r2SCAN+rVV10 shifted to the HSE06 gap predicts that tetragonal CsAuCl3 perovskite has a direct absorption coefficient at 589 nm of 43 per μm and an ideal solar conversion efficiency of a 0.5 micron thick PV cell without phonon-assisted absorption of 29.8 %. r2SCAN + spin-orbit coupling gives SrMnSnBr6 (P-31c) a Mn orbital moment for magnetization along the c axis of 0.013 μB and a m_orb(Mn) for M ∥ [1 −1 0] of 0.013 μB. r2SCAN + spin-orbit coupling gives CrCoRh6 (P4/mmm) a Cr orbital moment for magnetization along the c axis of 0.012 μB and an orbital magnetic moment of chromium with spins along the a axis of 0.012 μB. r2SCAN+U+rVV10 gives Rb2Cu2NiCl6 (P-1) a m_e* (2° from [001]) of 12 m_e. HSE06 + spin-orbit coupling gives conduction electrons in Bi2Sn5S8 (P-3m1) a maximum S²σ/τ at 300 K of 4.8 ×10¹⁰ W/(m K² s), a maximum S²σ/τ at 600 K of 12 ×10¹⁰ W/(m K² s) and a maximum S²σ/τ at 900 K of 19 ×10¹⁰ W/(m K² s). r2SCAN+U+rVV10 predicts that NaFe2Br8 (P-1) has an EFG tensor eigenvalue V_zz for Na of 0.23 ×10²¹ V/m², an EFG asymmetry parameter η at the Na site of 0.29, a modulus of the sodium nuclear quadrupole coupling e²Qq/h of 0.573 MHz, a frequency of the uppermost Na NQR line of 0.291 MHz, an EFG tensor eigenvalue V_zz for Fe of 2.59 ×10²¹ V/m² and an EFG asymmetry parameter η at the Fe site of 0.26. hybrid DFT (HSE06) gives Co on Si's site in amorphous Si2N2O (mean over sites) (remark: this method missed its lab check in oxides; a learned potential made the glass) an ε_vert(+1→0) − E_VBM of 1.40 eV, a vertical CTL (+1 → 0) depth from the CBM of 3.38 eV, an ε_vert(0→-1) − E_VBM of 2.29 eV and a vertical CTL (0 → -1) depth from the CBM of 2.49 eV. hybrid DFT (HSE06) gives zirconium incorporated on the lanthanum sublattice (ZrLa) in La3CoWO6S3 (P63/m) (remark: further charges may be stable) a (+1/0) donor level above the valence band of 1.09 eV and a (+1/0) donor level below the conduction band of 0.89 eV. r2SCAN + spin-orbit coupling predicts that titanium dibromide (P-3m1) has a magnetocrystalline anisotropy K of 0.069 MJ/m³ and a MCA energy of 0.035 meV per magnetic atom. r2SCAN with HSE06 band edges gives a rhodium self-interstitial (Rh_i) in 3R-CuRhO2 (defect formation energy minimized over growth conditions) a formation energy at the VBM for charge state -1 of 5.23 eV. r2SCAN+U predicts that Sr5Co3F19 (Cc) has a heat of formation of -3.33 eV per atom. DFT (r2SCAN) predicts that Pb2(BO3)F (P63/m) (300 K) has a percentage of the inverse lifetime of heat-carrying phonons due to four-phonon collisions of 17 and an off-diagonal contribution to lattice thermal conductivity in percent of 33. r2SCAN + spin-orbit coupling predicts that Nb3Co8Zn (R3m) has a magnetocrystalline anisotropy K of 0.14 MJ/m³ and a MCA energy of 0.017 meV per magnetic atom. DFT (r2SCAN) gives SrLaPt8B2 (P6/mmm) an EFG tensor eigenvalue V_zz for B of -0.29 ×10²¹ V/m², a modulus of the boron nuclear quadrupole coupling e²Qq/h of 0.286 MHz and a frequency of the uppermost B NQR line of 0.143 MHz. DFT (r2SCAN) gives the 193Ir Mössbauer spectrum of BiPdIrO6 (P42nm) a QS(Ir) of 3.84 mm/s, an EFG tensor eigenvalue V_zz for Ir of 22.5 ×10²¹ V/m² and an EFG asymmetry parameter η at the Ir site of 0.83. r2SCAN + spin-orbit coupling predicts that Li2CrCl4 (C2/c) has an orbital magnetic moment of chromium with spins along [1 0 0.03] of -0.008 μB.